Simulation summary

Within PET-OMat-S (machine-learned potential), monoclinic ordered Bi₂S₀.₅Se₂.₅ in No. 12 (remark: without LO-TO splitting) is found to have an ω_max(Γ) of 197 cm^-1.